{"compound": "HfRh5", "space_group": "Cmmm", "system": "at 6 GPa", "method": "DFT-PBEsol", "density of states within about 0.2 eV of the Fermi level [states/eV per atom]": 1.089}
{"compound": "orthorhombic Ta7W", "space_group": "Cmmm", "system": "uniaxially strained by +2% along [100], zero transverse strain", "method": "OFR2", "density of states within about 0.2 eV of the Fermi level [states/eV per atom]": 1.258}
{"compound": "bcc Sn", "system": "under an applied pressure of 4.5 GPa", "method": "DFT (r2SCAN)", "density of states within about 0.2 eV of the Fermi level [states/eV per atom]": 0.517, "mean Fermi velocity [10⁵ m/s]": 16.37}
{"compound": "orthorhombic Nd2Co2Al", "space_group": "Immm", "system": "under an applied pressure of 5 GPa", "method": "SOGGA", "remark": "doubtful: the average over energy may be far from the value at the Fermi level itself, and can even change the other way", "density of states within about 0.2 eV of the Fermi level [states/eV per atom]": 2.902}